{"compound": "Sc2MnNi2Sn", "space_group": "P-3m1", "method": "DFT-PBEsol", "min. optical phonon freq. at Γ (imag. as negative) [cm-1]": 98.76}